Crystal, Symmetry, System, measured, Functional, Calculated minimum direct band gap [eV]
InGa3Se3S, P3m1, -, -, PBE0, 2.339
PbCl₂ (lead dichloride), Fm-3m, uniaxial strain ε = -1.5% along [110], "unstrained PbCl2 (orthorhombic, Pnma): band gap = 4.88 eV (298 K)", PBE, 3.785
Bi2Te3, -, sheet, -, PBE, 1.220
Ge2HfZrO6, P4/mmm, -, -, LDA, 1.362
InScN₂, I-42d, -, -, PBE, 2.370
SnSiO₄, P2₁, -, -, RPBE, 2.668
cubic lead titanium oxide, -, starting from the Pm-3m structure, -, HSE06, 2.778
InGaS₂, -, freestanding sheet, -, PBEsol, 2.054